Co(0001) (clean surface), ordered monolayer of the thiol C8H18S (R-SH → RS* + ½ H2, R = octyl), 4.76 molecules per nm², 1 per cell; r2SCAN+rVV10 on rev-vdW-DF2 geometries (remark: not checked against measurements; uncertain by about 0.2 μB); change in spin moment of the ferromagnetic slab upon adsorption 0.0 μB per molecule